PBEsol run on ZrSiC2 in P3m1, Ta substituting for Zr (site 4 of 4), 8.33% Ta (remark: doubtful) finished: net μ_spin per cell = 0.447 μB, largest atomic spin magnetic moment = 0.043 μB
r2SCAN run on cubic Mg₂ZrO₄ in Fd3̄m, neutral vacancy on the Mg sublattice (V_Mg), 28-atom cell finished: net μ_spin per cell = 2 μB, largest atomic spin magnetic moment = 0.405 μB
PBEsol+U run on Mg2Zn5FeSe4Te4 in P3m1, far pair finished: net μ_spin per cell = 8.001 μB, largest atomic spin magnetic moment = 3.575 μB
r2SCAN+rVV10 run on monoclinic Sc₂C₃N₆ in C2/m, neutral vacancy on the Sc sublattice (V_Sc), 33-atom cell finished: net μ_spin per cell = 3 μB, largest atomic spin magnetic moment = 0.216 μB
TASK run on triclinic InNH₅OF₄ in P1̄, neutral vacancy on the H sublattice (V_H) (site 3 of 5), 24-atom cell finished: net μ_spin per cell = 1 μB, largest atomic spin magnetic moment = 0.689 μB
r2SCAN+D3(BJ) run on beta-indium monoselenide in P6₃/mmc, Cd incorporated on the In sublattice (Cd_In), 1 in 16 (remark: doubtful: the moment doesn't fit the electron count, so bands are partly filled on this k-mesh) finished: net μ_spin per cell = 0.556 μB, largest atomic spin magnetic moment = 0.040 μB
HSE06 run on WMo3S2Te6 in Cm, neutral Te vacancy (site 5 of 6), 24-atom cell (remark: doubtful) finished: net μ_spin per cell = 0.500 μB, largest atomic spin magnetic moment = 0.384 μB
r2SCAN+rVV10 run on orthorhombic Fe₂Pd₆Au in Fmmm, neutral antisite Pd on the Fe sublattice (Pd_Fe), 27-atom cell (remark: doubtful) finished: net μ_spin per cell = 23.14 μB
LAK run on rhombohedral Ag₃NO₃Se in R3c, Sn incorporated on the Se sublattice (Sn_Se), 1 in 4 finished: net μ_spin per cell = 2.003 μB, largest atomic spin magnetic moment = 0.252 μB
AM05 run on NbCo2 in Fd-3m, Cr substituting for Nb, 1 in 8 (remark: doubtful) finished: net μ_spin per cell = 6.118 μB
PBEsol run on monoclinic InAl₂As₂Sb in Pm, Ti incorporated on the In sublattice (Ti_In) (next to 3 As and 1 Sb), 1 in 4 finished: net μ_spin per cell = 0.968 μB, largest atomic spin magnetic moment = 0.706 μB
PBEsol run on rhombohedral potassium hexafluorophosphate (KPF₆) in R3̄, O incorporated on the F sublattice (O_F), 4.17% O finished: net μ_spin per cell = 1 μB, largest atomic spin magnetic moment = 0.694 μB